Within r²SCAN+rVV10 on rev-vdW-DF2 geometries, an ordered monolayer of the amine C4H11N (R-NH2 → RNH2*, R = butyl) on bare monoclinic WO3(001) (1.84 molecules per nm², 1 per cell) (remark: this kind of calculation missed its lab check; such changes were mostly too negative) is found to have a coating-induced vacuum level shift without band bending of -1.34 eV.
An ordered monolayer of the alcohol C4H10O (R-OH → RO* + ½ H2, R = butyl) on bare (0001)-oriented ruthenium surface (coverage 5.29 molecules nm⁻², 1 per surface cell) was studied in r²SCAN+rVV10 on rev-vdW-DF2 geometries (remark: this kind of calculation missed its lab check; such changes were mostly too negative), where its coating-induced work function change equals -2.16 eV.